Ta(110) (clean surface), ordered monolayer of the carboxylic acid C12H22O2 (R-COOH → RCOO* + ½ H2, R = undec-10-enyl), areal density 3.72 nm⁻², 2-molecule supercell; optB88-vdW on rev-vdW-DF2 geometries (remark: not checked against measurements; a carboxylate has bent over, and binds through its carbon too); energy change per molecule on reaction of the gas with the uncoated surface (negative if energy is released): -4.67 eV
Ir(111) (clean surface), ordered monolayer of the phosphonic acid C11H25O4P (R-PO(OH)2 → RPO3H* + ½ H2, R = 11-hydroxyundecyl), areal density 3.93 nm⁻², 1-molecule supercell; BEEF-vdW on rev-vdW-DF2 geometries (remark: not checked against measurements; a thicker slab probably binds a little more strongly); energy change per molecule on reaction of the gas with the uncoated surface (negative if energy is released): -1.57 eV